At the RPBE ΔSCF on r²SCAN+rVV10 geometries level, a Cl atom (in Cl3MoO; bonded to Mo, and to Ru of the surface) of the adsorbed product of the step MoOCl4 → MoOCl3* + Cl* on bare Ru(0001) (coverage 0.99 per nm²) (remark: not checked against measurements; the product may have lower forms) shows a BE(Cl 2p3/2) + Φ(adsorbate-free surface) − BE(Cl 2p3/2, Cl bonded to Mo in MoOCl4 gas) of -1.85 eV.
At the LC-ωPBE-D3(BJ)/SMD//B3LYP-D4 with no outer waters level, the aqueous conversion of [Fe(C2H6NO)(H2O)4]²⁺ (octahedral, sextet, ligand bound by 1 alcohol O and 1 amine N) to [Fe(C2H7NO)(OH)(H2O)3]²⁺ (octahedral, sextet, ligand bound by 1 alcohol OH and 1 amine N, protonated at coordinated alcohol O) (balanced by liquid water; ligand, in any protonation state: ethanolamine) (remark: not checked against measurements) shows a standard-state Gibbs free energy change (25 °C) of 1.0 kJ/mol.
At the r²SCAN+rVV10 level, the reaction Hf(NMe2)4 → HfC8H24N4(H)* (in which the surface's O-H bond parts, with what it took from the surface in brackets; Hf(NMe2)4 = tetrakis(dimethylamido)hafnium) at a full inhibitor layer of hexamethyldisilazane (bound by SiMe3(NHSiMe3) + H* → SiC3H9* + SiC3H11N; 2.5 per nm²), less one molecule per cell, on amorphous HfO2 with 6.7 OH/nm² (in-plane cell area 1.19 nm²) (remark: one patch of a glass that a learned potential made) shows a partial charge of the reacting O atom at the transition state from Bader analysis of -1.34 e, a partial charge of the reacting H atom at the transition state from Bader analysis of 0.57 e and a partial charge of the reacting N atom at the transition state from Bader analysis of -1.23 e.
According to DFT-r2SCAN, w-Ga0.75Sc0.25N:B with B at 16.7% of cation sites (fully relaxed, single Ga28Sc12B8N48 SQS) (remark: not checked against measurements) has a lattice constant a of 3.182 Å and a c of 5.052 Å.